DFT results

| compound | symmetry | method | bulk modulus K [GPa] |
|---|---|---|---|
| MgTi4Ni5Pd10 | P4/m, No. 83 | r²SCAN | 188 |
| Sc2Fe3Al | R-3m, No. 166 | r²SCAN | 105 |